{"formula": "Cu₂SrSi (0001) surface", "sg": "R3̄m, No. 166", "case": "outermost layer a half-occupied layer of Sr, subsurface Cu", "xc": "DFT-r2SCAN", "work function [eV]": 2.7}
{"formula": "GaMnTi₂ (100) surface", "sg": "P4/mmm, No. 123", "case": "outermost layer 2 Ti, subsurface MnGa", "xc": "DFT-r2SCAN", "work function [eV]": 4.1}
{"formula": "eta-Sn₄Au (010) surface", "sg": "Ccce, No. 68", "case": "outermost layer 2 Sn, subsurface Au", "xc": "DFT-r2SCAN", "work function [eV]": 4.0}
{"formula": "filled skutterudite SnCo₄Sb₁₂ (110) surface", "case": "outermost layer a half-occupied layer of Co₂Sb₂, subsurface 2 Sb", "xc": "DFT-r2SCAN", "work function [eV]": 4.4}
{"formula": "6-MnP4", "sg": "P-1", "case": "(001) surface, ending in P over P and Mn", "xc": "DFT-r2SCAN", "work function [eV]": 5.3}
{"formula": "AlPd₅Ge (001) surface", "sg": "P4/mmm, No. 123", "case": "outermost layer 2 Pd, subsurface PdAl", "xc": "DFT-r2SCAN", "work function [eV]": 4.9}
{"formula": "Fe₂YbGe₂ (101) surface", "sg": "I4/mmm, No. 139", "case": "outermost layer Fe, subsurface Ge", "xc": "DFT-r2SCAN", "work function [eV]": 4.5}
{"formula": "stannite ZnCu₂GeSe₄ (110) surface", "sg": "I4̄2m, No. 121", "case": "outermost layer Cu₂Se₂, subsurface ZnGeSe₂", "xc": "DFT-r2SCAN", "work function [eV]": 5.6}
{"formula": "Ga₃Pd₂Ba₂ (100) surface", "sg": "C2/m, No. 12", "case": "outermost layer Ga, subsurface Ba", "xc": "DFT-r2SCAN", "work function [eV]": 2.7}
{"formula": "PdMgLaGe₂ (103) surface", "sg": "I4̄m2, No. 119", "case": "outermost layer a half-occupied layer of Mg, subsurface Pd", "xc": "DFT-r2SCAN", "work function [eV]": 3.4}
{"formula": "Sc₅AsSe₄ (011) surface", "sg": "Immm, No. 71", "case": "outermost layer Sc, subsurface As", "xc": "DFT-r2SCAN", "work function [eV]": 3.1}
{"formula": "ReEuBa₂O₆ (111) surface", "sg": "Fm3̄m, No. 225", "case": "outermost layer Eu, subsurface Ba", "xc": "DFT-r2SCAN", "work function [eV]": 2.3}
{"formula": "Cu₃Ni (010) surface", "sg": "Cmmm, No. 65", "case": "outermost layer NiCu, subsurface 2 Cu", "xc": "DFT-r2SCAN", "work function [eV]": 4.8}
{"formula": "Au₂AgMg₃Y₃ (101̄0) surface", "sg": "P6̄2m, No. 189", "case": "outermost layer Au, subsurface Y", "xc": "DFT-r2SCAN", "work function [eV]": 3.6}
{"formula": "LaNiRhSbP", "sg": "P4/nmm", "case": "(001) surface, ending in La over Rh", "xc": "DFT-r2SCAN", "work function [eV]": 2.5}
{"formula": "Ni₂LaGe₂ (001) surface", "sg": "I4/mmm, No. 139", "case": "outermost layer a half-occupied layer of La, subsurface Ge", "xc": "DFT-r2SCAN", "work function [eV]": 2.3}